Simulation summary

Task: estimate the DFT (r2SCAN) result for CoNiPt2Se8 (P1, #1) (remark: doubtful: it includes the strain energy of another functional's geometry).
Answer: E_form -0.38 eV atom⁻¹

Q: What does DFT (PBEsol) give for TiCo3Ni5 (Imm2)?
A: The E_form is -0.14 eV atom⁻¹.

Q: What does HSE12s give for the TiSiC2 (100) surface (P-4m2, #115) (11.1 Å film)?
A: The valence band maximum below the vacuum level is 4.77 eV.

Task: estimate the DFT (PBEsol) result for V3SiGe5 (C2, #5).
Answer: density of states N(E) averaged over approximately EF ± 0.4 eV 0.516 states/eV per atom and mixing enthalpy with respect to P6222 VSi2 and P6222 VGe2 14.50 meV/atom

Task: estimate the DFT (r2SCAN) result for ThNiAl (P31m, #157).
Answer: density of states N(E) averaged over approximately EF ± 0.4 eV 0.532 states/eV per atom

Task: estimate the DFT (r2SCAN) result for the point defect Br_S (site 3 of 3) in La3TiAlS7 (P6_3, #173) (1 in 14).
Answer: substitutional energy 0.59 eV

Task: estimate the DFT (LDA) result for HfNbTaTiC4 (P-1, #2).
Answer: density of states N(E) averaged over approximately EF ± 0.4 eV 0.297 states/eV per atom

Q: What does DFT (r2SCAN) give for Fr2Ag4Cu2Te3S (Cm, #8)?
A: The average volume per atom is 36.8 Å³ per atom.

Q: What does hybrid DFT (HSE06) give for the point defect V_S^0 (site 2 of 5) in MgZn7S5Se3 (Cm, #8) (32-atom cell)?
A: The computed largest gap near EF is 2.412 eV and the computed E_LUMO − E_HOMO is 2.412 eV.

Task: estimate the DFT (LDA) result for Tl2MnSnBr6 (R-3, #148).
Answer: hole effective mass mh* harmonically averaged over directions 0.428 mₑ, largest atomic spin magnetic moment 4.172 μB, E_MCA (positive: easy axis, negative: easy plane) -0.008 meV/atom, MAE density (easy axis if positive) -0.038 MJ/m³ and element-resolved orbital moment for the most magnetic element 0.023 μB

Task: estimate the hybrid DFT (HSE06) result for the MgPb2Se3 (10-10) surface (P-3m1, #164) (3.6 Å film).
Answer: surface formation energy 0.41 J m-2

Q: What does M06-SX give for Cd4HgS2TeSe2 (Cm)?
A: The computed VBM–CBM gap is 1.04 eV.

Task: estimate the DFT (PBEsol) result for the point defect Ge_i^0 in La2Al2Ge (Cmcm, #63) (30-atom cell).
Answer: density of states N(E) averaged over approximately EF ± 0.4 eV 0.609 states/eV per atom

Q: What does mBEEF give for Na2AgBi3ZrS8 (C2/m, #12) (remark: doubtful: it includes the strain energy of another functional's geometry)?
A: The mixing enthalpy with respect to R-3m Ag3Bi3ZrS8 and R-3m Na3Bi3ZrS8 is -0.660 meV/atom.

Q: What does DFT (PBEsol) give for a (110) film of BaCa2Mg (about 12 Å thick (on the ordered crystal's own axes))?
A: The electron work function is 2.70 eV.

Q: What does DFT (r2SCAN) give for As substituting for Ge in Mg2YCu2Ge2 (R-3m) (1 in 14)?
A: The unit-cell parameter a is 4.211 Å, the lattice parameter c is 24.34 Å, the mean dopant-site bond length (CN = 3) is 2.447 Å and the lattice volume change on a per-atom basis is -0.212 %.